DFT-r2SCAN predicts that ScZn2Al2 (space group I4/mmm) has a permittivity at 633 nm (ε1) of 2.5 and a permittivity at 633 nm (ε2) of 27. r²SCAN+rVV10 predicts that monoclinic TiTeS (space group P21/m, No. 11) has an electrons per atom (filled shells, Ti 3d) of 2.7, a band centre from the Fermi level (filled shells, Ti 3d) of -2.97 eV, an electrons per atom (filled shells, Te 5s) of 1.8, a band centre from the Fermi level (filled shells, Te 5s) of -11.02 eV, an electrons per atom (filled shells, Te 5p) of 4.3 and a band centre from the Fermi level (filled shells, Te 5p) of -2.51 eV. DFT-r2SCAN predicts that monoclinic CoMgSc3 (space group P21/m, No. 11) has a nearest neighbours (Co–Co) of 2.39 Å, a nearest neighbours (Sc–Co) of 2.54 Å and a nearest neighbours (Sc–Mg) of 3.10 Å. DFT-r2SCAN predicts that La2RuCuN (space group P4/mmm) has a permittivity at 633 nm (ε1) of -5.9 and a permittivity at 633 nm (ε2) of 20.